Simulation summary

| Compound | Space group | System | Method | Remark | Result |
|---|---|---|---|---|---|
| Al5 Ni1 Pd4 | P4/mmm, No. 123 | (110) slab, 4.2 Å thick film | r2SCAN+rVV10 | - | N(E) within ~0.2 eV of E$_{F}$ 0.517 states/eV per atom |
| Ge4 Hf2 Ti3 | P2$_{1}$/c, No. 14 | (010) slab, 6.8 Å thick film | DFT (r2SCAN) | - | N(E) within ~0.2 eV of E$_{F}$ 0.836 states/eV per atom |
| In2Al4As3Sb3 | P3m1 | neutral In vacancy (next to 4 As), 48-atom cell | DFT (r2SCAN) | doubtful: the moment doesn't fit the electron count, so bands are partly filled on this k-mesh | net spin magnetisation per cell 1.222 Bohr magnetons; max. atomic spin moment m$_{s}$ 0.293 Bohr magnetons |
| ZrSi2 | C2/c | Pt substituting for Si (next to 4 Si and 4 Zr), 1 in 20 | rMS-RPBEl | - | N(E) within ~0.4 eV of E$_{F}$ 0.265 states/eV per atom |
| Hf2MoRu | P4/mmm | (110) surface, 4.6 Å film | hybrid DFT (HSE06) | doubtful: it includes the strain energy of another functional's geometry | surface formation energy 2.25 J/m² |
| Pt1 Se4 Sn1 | - | Al-for-Sn substitution in a sheet, x_Al = 16.7% | DFT-PBEsol | doubtful | vacuum work function 5.67 eV |
| Pb6 S1 Se1 Te4 | P1, No. 1 | Al-for-Pb substitution (next to 2 S and 4 Te), 1/18 substitution | DFT (r2SCAN) | doubtful | substitutional energy 0.24 eV |
| Al1 Li1 Se2 | I-42d, No. 122 | - | DFT-PBEsol | - | E$_{f}$ -1.06 eV per atom |
| Hf2 N2 O1 | I4/mmm, No. 139 | Se-for-N substitution, 1/10 substitution | hybrid DFT (HSE06) | - | calculated largest eigenvalue gap in the neighborhood of the Fermi level 2.558 eV; calculated energy separation between the highest filled and lowest empty states 0.000 eV |
| Cs2 Mn3 Te4 | Ibam, No. 72 | Bi-for-Te substitution, 1/16 substitution | DFT (r2SCAN) | not the ground state | calculated largest eigenvalue gap in the neighborhood of the Fermi level 0.444 eV; calculated energy separation between the highest filled and lowest empty states 0.368 eV |
| Cu1 Ti6 Zn1 | P4/mmm, No. 123 | neutral Cu-site vacancy, 32-atom supercell, elemental reference states | PET-OMAD-S (machine-learned potential) | - | defect formation energy 1.97 eV |
| Br1 Co1 Te1 | Cm, No. 8 | neutral Co-site vacancy, 36-atom supercell, elemental reference states | PET-OMat-S (machine-learned potential) | doubtful: it includes the strain energy of another functional's geometry | defect formation energy 0.96 eV |
| Co4 Cu1 Pt5 | Cm, No. 8 | - | DFT (r2SCAN) | - | V/N 13.4 Å³ per atom |
| Mg1 N4 Sc2 Ta1 | P2/m, No. 10 | W-for-Ta substitution, 1/4 substitution | vdW-DF2 | - | N(E) within ~0.4 eV of E$_{F}$ 0.192 states/eV per atom |
| IrO2 | Pa-3 | Co substituting for Ir, 1 in 16 | BLYP | doubtful: it includes the strain energy of another functional's geometry | substitutional energy -0.49 eV |
| In7 Sn5 | Pmm2, No. 25 | Al-for-Sn substitution (next to 6 In and 6 Sn), x_Al = 10% | r2SCAN+SOC | doubtful | N(E) within ~0.4 eV of E$_{F}$ 0.409 states/eV per atom |